DFT results

Task: estimate the r²SCAN result for an O atom (bonded to 3 In and 1 Zn; 3.63 Å from the defect) at an O vacancy holding two H (charge +2; as one H on metal and a hydroxyl; the missing O was bonded to 2 In and 1 Zn; nearest metals Zn at 1.9 Å, In at 2.0 Å, In at 2.3 Å, In at 3.2 Å and In at 3.4 Å) in non-crystalline In-Zn oxide of metal composition In:Zn = 1:1 (remark: not checked against measurements; a learned potential made the glass; without the cell's charged background, about 0.2 eV higher per unit of positive charge; with the core hole its sign may differ).
Answer: initial-state O 1s core-level binding energy shift relative to the O average in the defect-free film 0.20 eV and change in the atom's initial-state O 1s binding energy on introducing the defect 0.28 eV

Q: What does HSE06 ΔSCF on r2SCAN+rVV10 geometries give for a surface Al atom (bonded to 3 O, and to N of the adsorbate; 0.4 Å above the adsorbate-free surface's top heavy atom) beside reacted SiH3(NiPr2) (split into C6H16NSi (on Al and O) and H (on Al)) on clean α-Al$_2$O$_3$(0001) surface (surface coverage 0.73 nm⁻²) (remark: its lab check passed, but had no case like this; other products may be lower)?
A: The Al 2p3/2 core-level shift with respect to the substrate line is 0.34 eV.

Q: What does PBEsol on rescaled r2SCAN geometries give for the W_Cu + H_i defect complex in copper (Cu) (space group Fm-3m) (108-atom host supercell) (remark: not checked against measurements)?
A: The E$_{bind}$ for the most energetically favourable geometry found (positive if bound) is 0.120 eV.

Task: estimate the r2SCAN ΔSCF on r2SCAN+rVV10 geometries result for an O atom (in Cl3H2HfO3Zr; bonded to H, Hf and Zr) of the adsorbed product of the step Hf-O-H* + ZrCl4 → Hf-O-ZrCl3* + HCl (earlier: HfCl4 binds at O-H and loses Cl as HCl, then H2O replaces the grafted group's Cl with OH, releasing HCl (three times)) on low-cristobalite SiO$_2$ (101) facet terminated by single silanols at 4.9/nm² (surface coverage 0.61 nm⁻²) (remark: its lab check passed, but had no case like this; the product may have lower forms).
Answer: O 1s core-electron binding energy (CEBE) from the adsorbate-free substrate's vacuum level on a scale anchored to one measured line 538.47 eV, O 1s core-level shift with respect to the substrate line 0.50 eV, ΔBE_initial(O 1s) vs. substrate peak 0.68 eV and final-state term of ΔE$_B$(O 1s) relative to the substrate peak -0.18 eV

Q: What does ωB97X-D3(BJ) give for gaseous Sc(MeCp)3⁻ (doublet, anion of: tris(methylcyclopentadienyl)scandium)?
A: The shortest Sc–C bond length (central atom to ligand) is 2.615 Å, the longest Sc–C distance from the central atom to a ligand is 2.634 Å and the MeCp-Sc-MeCp angle is 120 degrees.

Q: What does LAK ΔSCF on r2SCAN geometries give for a Mo atom (bonded to 3 O at 2.05 to 2.25 Å and 7 Mo at 2.60 to 3.19 Å; in the electrode's outer plane) in a stack of sandwich of m-phase HfO$_2$(010) between molybdenum (110) slabs (oxygen content raised by 5.6 atoms per nm²) (remark: atoms' shifts narrowly missed their lab check; one small model of the interface)?
A: The Mo 3d5/2 core-electron binding energy (CEBE) from the Fermi level, with one-line calibration to experiment is 228.56 eV and the Mo 3d BE shift vs. the electrode-interior average is 0.38 eV.

Q: What does LAK on r2SCAN geometries give for an O atom (bonded to 2 In and 1 Ga; 3.43 Å from the defect) at an O vacancy (charge +2; the missing O was bonded to 1 In, 1 Ga and 2 Zn; nearest metals Zn at 1.7 Å, In at 2.3 Å, Ga at 2.5 Å, Zn at 3.1 Å and Zn at 3.3 Å) in amorphous multicomponent oxide with In, Ga and Zn cations in a mole ratio of 1:1:2 (remark: such values missed their lab check; a learned potential made the glass; includes a lasting rearrangement of the glass)?
A: The ¹⁷O NMR quadrupolar coupling parameter C_Q is 5.12 MHz.

Q: What does r²SCAN give for an In atom (bonded to 5 O at 2.04 to 2.39 Å) in a-InGaZnO$_4$ at a low density of 5.53 g/cm³ (defect-free quenched configuration #5) (remark: such values missed their lab check, which had only other elements; a learned potential made the glass)?
A: The ¹¹⁵In NMR quadrupolar coupling parameter C_Q is 293 MHz and the quadrupole asymmetry parameter η is 0.26.

Task: estimate the harmonic transition-state theory on r2SCAN+rVV10//rev-vdW-DF2 result for NH$_3$(ads) → NH$_2$(ads) + H(ads) on Al-terminated θ-phase CuAl$_2$(001) (remark: the same calculation in rev-vdW-DF2 missed its lab check on barriers).
Answer: 200 °C forward rate constant, log10(k/s⁻¹) 4.7, 300 °C forward rate constant, log10(k/s⁻¹) 6.1, 400 °C forward rate constant, log10(k/s⁻¹) 7.0, log10 k$_b$ (s⁻¹ per site, unit coverages) at 300 °C 0.7 and base-10 logarithm of the reactive sticking coefficient at 300 °C -1.2

Task: estimate the r²SCAN result for a vacancy–silicon defect pair (v$_\text{Y}$–Si$_\text{Y}$) in cubic yttrium sesquioxide (space group Ia-3) (charge -2, C1 symmetry, local vibrational mode: the 3rd highest of 4, mainly a stretch of O-Si) (remark: its lab check passed, but had no case like this).
Answer: ²⁸Si→³⁰Si isotope shift of the harmonic frequency for the defect's Si atom -8.3 cm⁻¹ and ¹⁶O → ¹⁸O isotope shift of the harmonic frequency for an O atom 1.69 Å from the defect Si atom -30.2 cm⁻¹

Q: What does r2SCAN-D4//ωB97X-D3(BJ) give for the gas-phase dissociative ionization e⁻ + AlCl(NMe2)2 → Al(NMe2)2 + Cl⁺ + 2 e⁻ (remark: not checked against measurements)?
A: The 0 K thermochemical threshold energy is 18.16 eV.

Q: What does r2SCAN on HSE06 geometries give for substitutional aluminum on the lanthanum site in A-lanthanum sesquioxide (charge -1, spin 1/2, about Cs symmetry, nucleus: La with 7 O at 2.34 to 2.88 Å, 3.74 Å from the atom with the most spin) (remark: the cell is far too small for this state)?
A: The Voronoi atomic spin population ρ is 0.104 electrons.

Q: What does ωB97M-V//ωB97X-D3(BJ) give for gaseous Ag(NH3) (name: amminesilver)?
A: The Ag 5s AO contribution to the ionized MO (vertical ionization) is 89 %, the proportion of the orbital vacated on vertical ionisation lying outside the occupied shells of the free atoms is 5 % and the r$_{rms}$ of the orbital vacated on vertical ionisation is 2.0 Å.

Q: What does HSE give for a vacancy of C in C (space group Fd-3m) (charge +1, spin 1/2, about C2v symmetry, nucleus: C with 4 C at 1.54 to 1.56 Å, 2.42 Å from the atom with the most spin, mean of 4 alike)?
A: The ¹³C hyperfine A-tensor eigenvalue closest to zero is 20.7 MHz, the ¹³C hyperfine principal value A$_2$ (intermediate in magnitude) is 21.1 MHz, the A(¹³C) principal value (largest in magnitude) is 32.2 MHz and the core-polarization contribution to the ¹³C isotropic hyperfine coupling constant is -3.58 MHz.

Task: estimate the rev-vdW-DF2 result for In substituting for one Al atom at a depth of 1.1 Å in Al-terminated Al$_3$Ta(110).
Answer: Δz of In from the topmost clean-surface atoms (positive outward) -0.75 Å, In displacement from the ideal lattice site 0.31 Å, nearest-neighbor In–Al distance 2.74 Å, nearest-neighbor In–Ta distance 2.80 Å, net Bader charge of In -0.68 e and largest host-lattice atomic displacement u$_{max}$ 0.11 Å

Q: What does rev-vdW-DF2 give for the reaction AlH3(N(CH3)3)* → AlH2(N(CH3)3)* + H* on Al/Sc-terminated Al3Sc(111) precovered with 6.9 Cl per nm² (1.16 nm² cell) (remark: this method missed its lab check on clean surfaces' barriers; an adsorbed state may be short-lived; it may split as it lands)?
A: The energy barrier for the surface reaction from the adsorbed initial state is 0.25 eV.

Task: estimate the r²SCAN result for an O atom (bonded to 1 In and 2 Ga; 2.94 Å from the defect) at an O vacancy holding two H (charge +2; as one H on metal and a hydroxyl; the missing O was bonded to 1 In and 2 Ga; nearest metals Ga at 1.8 Å, In at 2.1 Å, Ga at 2.2 Å, In at 3.3 Å and Ga at 3.6 Å) in non-crystalline In-Ga oxide of metal composition In:Ga = 1:2 (remark: such values missed their lab check; a learned potential made the glass; the structure isn't a minimum in HSE06).
Answer: ¹⁷O NMR quadrupolar coupling parameter C_Q 4.42 MHz and quadrupole asymmetry parameter η 0.69

Task: estimate the transition-state theory on rev-vdW-DF2//r2SCAN+rVV10 result for the reaction Ru(tmm)(CO)3 → Ru(tmm)(CO)2* + CO* (Ru(tmm)(CO)3 = tricarbonyl(trimethylenemethane)ruthenium) at a full inhibitor layer of ethanethiol (bound by EtSH → C2H5S* + ½ H2; 6.3 per nm²), less one molecule per cell, on bare Ru(0001) (1.57 nm² cell, gas at 10 Pa) (remark: not checked against measurements; a spectator ligand has slipped on or left its metal; from a constrained structure, not a true saddle; the inhibitors move aside, over an unknown barrier; the product can fall back, so it assumes a further step that takes 1 s; the top may be a constrained point on the way into the layer; with estimated vibrations).
Answer: log₁₀ of the net reaction rate per surface site (s⁻¹) at 150 °C, side reactions ignored -21.9, log₁₀ of the net reaction rate per surface site (s⁻¹) at 250 °C, side reactions ignored -18.4 and log₁₀ of the net reaction rate per surface site (s⁻¹) at 350 °C, side reactions ignored -17.6

Task: estimate the r²SCAN result for an O atom (bonded to 1 Ga and 3 Zn; 3.42 Å from the defect) at an O vacancy (charge 0; the missing O was bonded to 1 In and 2 Zn; nearest metals In at 1.2 Å, Zn at 2.3 Å, Zn at 2.4 Å, In at 3.0 Å and Zn at 3.1 Å) in amorphous In-Ga-Zn oxide (In:Ga:Zn = 2:1:3) (remark: such values missed their lab check; a learned potential made the glass; includes a lasting rearrangement of the glass).
Answer: ¹⁷O NMR quadrupolar coupling parameter C_Q 3.58 MHz and quadrupole asymmetry parameter η 0.46

Q: What does scalar-relativistic r2SCAN give for an isolated neutral Fe–Co atom pair (lowest of the calculated electronic states)?
A: The energy gap between the two lowest electronic configurations found at 0.3 Å is 0.36 eV, the energy gap between the two lowest electronic configurations found at 0.4 Å is 0.44 eV, the energy gap between the two lowest electronic configurations found at 0.45 Å is 0.58 eV, the energy gap between the two lowest electronic configurations found at 0.5 Å is 0.14 eV, the energy gap between the two lowest electronic configurations found at 0.6 Å is 0.45 eV and the energy gap between the two lowest electronic configurations found at 0.7 Å is 0.27 eV.

Q: What does rev-vdW-DF2 give for AlBr on the (321) surface of molybdenum (remark: this method missed its lab check on binding energies; some starts fell apart, so it may be short-lived)?
A: The adsorption Gibbs free energy ΔG$_{ads}$(T, p) at T = 200 °C and p = 10 Pa, harmonic approximation is -2.57 eV, the adsorption Gibbs free energy ΔG$_{ads}$(T, p) at T = 300 °C and p = 10 Pa, harmonic approximation is -2.33 eV and the adsorption Gibbs free energy ΔG$_{ads}$(T, p) at T = 400 °C and p = 10 Pa, harmonic approximation is -2.08 eV.

Task: estimate the TASK on r2SCAN geometries result for heavily doped InGaZnO$_4$ (R3m) in which 3.1×10²¹ germanium atoms per cm³ replace 25% of the indium atoms (host crystal with unmixed Ga and Zn layers at its undoped r2SCAN lattice constants, regularly spaced neutral dopants, without spin-orbit effects) (remark: not checked against measurements).
Answer: free-electron count per dopant 1

Task: estimate the HSE06 on r2SCAN+rVV10 geometries result for a substrate-free TiO$_2$ film (tetragonal rutile, P42/mnm) with (110) orientation and 4 layers of cations (+2% in-plane biaxial strain, unpassivated) (remark: not checked against measurements; these methods wrongly put other TiO2 phases below rutile).
Answer: energy relative to the bulk rutile (P42/mnm) phase without strain 208.4 meV per cation and energy of the equally strained crystal that it was cut from relative to the bulk rutile (P42/mnm) phase without strain 56.5 meV per cation

Q: What does RPBE on r2SCAN+rVV10 geometries give for single Ta atom on free-standing ML 1T-HfSe$_2$ with a top-bottom Se vacancy pair at the shortest possible separation (remark: the same calculation in r2SCAN+rVV10 missed its lab check; the empty opening is metastable)?
A: The maximum binding energy over all sites, relative to the free atom (positive = bound) is 5.00 eV, the saddle-point energy for passing through, measured from the free-atom limit is -3.61 eV, the energy at the global minimum site vs. adatom on the pristine sheet is -0.61 eV and the ΔE$_{TS}$ for passing through the sheet (ref. adatom on pristine sheet) is 0.77 eV.